formula & symmetry & system & theory & remark & result \\
\hline
BaLuP2O8 & P-3m1 & at 8 GPa & r2SCAN meta-GGA & - & ΔV/V -9.006 % \\
VMnAl2 & No. 123 & - & HSE06 hybrid DFT & - & net spin moment 0.95 Bohr magnetons per atom \\
BAl3P3As & No. 156 & - & GFN1-xTB (tight binding) & without LO-TO splitting & highest phonon wavenumber at q = 0 (without LO–TO splitting) 640 cm⁻¹ \\
InSiTe3 & - & two-dimensional (2D) nanosheet, -3% biaxial strain in its plane & DFT-LDA & doubtful & effective mass of electrons 0.29 mₑ \\
CoZn6Pd & P4/mmm & - & DFT (PBEsol) & - & density of states within about 0.2 eV of the Fermi energy 0.503 states/eV per atom \\
TiFe3Al2 & No. 123 & - & r2SCAN meta-GGA & - & density of states within about 0.2 eV of the Fermi energy 0.508 states/eV per atom; spin polarization P close to the Fermi level -59.59 %; highest spin moment of any atom 2.221 μ_B \\
Ti3VO8 & No. 71 & +1.5% biaxial strain in the (100) plane & HSE06 hybrid DFT & - & highest spin moment of any atom 0.981 μ_B \\
Al2B2PAs3 & No. 8 & - & r2SCAN meta-GGA & - & Al-site bond length averaged over the 4 nearest neighbours 2.375 Å \\
Mo2Co3Al & No. 65 & at 4 GPa & r2SCAN meta-GGA & - & a-axis length 4.177 Å; cell length b 12.94 Å; lattice parameter c 2.688 Å; density 9.046 g/cm3; ⟨dNN⟩ 2.412 Å; distance from aluminum to the closest atom in its first coordination shell 2.315 Å \\
Sr2Ca2SbBiSe & No. 107 & on the lattice of Ba2Ca2SbBiSe & MS1 & - & computed minimum vertical band gap 0.972 eV \\
Hf3ZrPd4Ge4 & No. 8 & -1% uniaxial strain along [100] & PET-OMat-S (machine-learned potential) & - & average volume per atom 17.7 A^3/atom \\
PtZn8 & I4/mmm & on the lattice of PtAu8 & HSE06 hybrid DFT & - & density of states within about 0.2 eV of the Fermi energy 0.301 states/eV per atom \\